DFT results

We ran GGA-PBE on Mo2IrB2 (space group P4/mbm) and found that its total magnetic moment per atom is 0.00 Bohr magnetons per atom. When LiNiO₂ (space group #15) is calculated with r2SCAN+U, the total magnetic moment per atom is 0.00 Bohr magnetons per atom. When K3As2F9 (space group P321) is calculated with r2SCAN+rVV10, the total magnetic moment per atom is 0.00 Bohr magnetons per atom. We ran optB86b-vdW on P₃O₂I₇ (space group #6) and found that its total magnetic moment per atom is 0.00 Bohr magnetons per atom. When LiScS₂ (space group #141) is calculated with r2SCANh, the total magnetic moment per atom is 0.00 Bohr magnetons per atom. When PdAl2S4 (space group P42/mnm) is calculated with r2SCAN+rVV10, the total magnetic moment per atom is 0.00 Bohr magnetons per atom. When NaGd(CN₂)₂ (space group #166) is calculated with r²SCAN, the total magnetic moment per atom is 0.00 Bohr magnetons per atom. We ran r²SCAN on LuUIr₂ (space group #225) and found that its total magnetic moment per atom is 0.56 Bohr magnetons per atom. We ran r²SCAN on Fe3Ni (space group Fm-3m) and found that its total magnetic moment per atom is 2.35 Bohr magnetons per atom. When LaTiAsO₆ (space group #149) is calculated with r²SCAN, the total magnetic moment per atom is 0.00 Bohr magnetons per atom. We ran r²SCAN on NaLiTe (space group #216) and found that its total magnetic moment per atom is 0.00 Bohr magnetons per atom. We ran r2SCAN+U+rVV10 on ZnMnGe₂O₆ (space group #15) and found that its total magnetic moment per atom is 0.00 Bohr magnetons per atom. When LiMg₇Si₃P (space group #160) is calculated with r²SCAN, the total magnetic moment per atom is 0.00 Bohr magnetons per atom. We ran r2SCAN+rVV10 on BeAl₂Se₄ (space group #82) and found that its total magnetic moment per atom is 0.00 Bohr magnetons per atom. When CrNbVO₆ (space group #7) is calculated with HSE, the total magnetic moment per atom is 0.44 Bohr magnetons per atom. When BaMn₃O₄ (space group #121) is calculated with r²SCAN, the total magnetic moment per atom is 0.00 Bohr magnetons per atom. When spinel MnCr2S4 (space group Fd-3m) is calculated with HSE, the total magnetic moment per atom is 1.57 Bohr magnetons per atom. Experiment gives MnCr2S4 (Fd-3m) a saturation moment per atom of 0.171 μB (spinel, 1.5 K, extrapolated to zero field, magnetization). We ran r²SCAN on BaLuF₅ (space group #123) and found that its total magnetic moment per atom is 0.00 Bohr magnetons per atom. We ran r²SCAN on Eu₂YTaO₆ (space group #148) (remark: the magnetic order is undecided) and found that its total magnetic moment per atom is 0.00 Bohr magnetons per atom. We ran r²SCAN on Th3Rh2CdPb3 (space group P63mc) and found that its total magnetic moment per atom is 0.00 Bohr magnetons per atom. When CsPbO(CO3) (space group P-6) is calculated with r²SCAN, the total magnetic moment per atom is 0.00 Bohr magnetons per atom. When CsCl-type HfCo is calculated with r2SCAN+rVV10, the total magnetic moment per atom is 0.48 Bohr magnetons per atom. We ran r²SCAN on BeCoF₅ (space group #85) and found that its total magnetic moment per atom is 0.00 Bohr magnetons per atom. When CsCrCl₃ (space group #152) is calculated with r2SCAN+U, the total magnetic moment per atom is 0.80 Bohr magnetons per atom. We ran r2SCAN+U on CsNiCrBr₆ (space group #216) and found that its total magnetic moment per atom is 0.56 Bohr magnetons per atom. When KNaNi2H6 (space group P63/mmc) is calculated with r²SCAN, the total magnetic moment per atom is 0.00 Bohr magnetons per atom. When Pb₅CuF₁₂ (space group #38) is calculated with r²SCAN, the total magnetic moment per atom is 0.00 Bohr magnetons per atom. We ran r²SCAN on MnPdF5 (space group P-1) and found that its total magnetic moment per atom is 0.57 Bohr magnetons per atom. We ran PBE+U on NaCrCl₃ (space group #9) and found that its total magnetic moment per atom is 0.80 Bohr magnetons per atom. We ran r2SCAN+rVV10 on MgCrN₂ (space group #122) and found that its total magnetic moment per atom is 0.50 Bohr magnetons per atom. When Nb₂RuP₃ (space group #155) is calculated with r²SCAN, the total magnetic moment per atom is 0.00 Bohr magnetons per atom. When K₂AgBi (space group #63) is calculated with GGA-PBE, the total magnetic moment per atom is 0.00 Bohr magnetons per atom.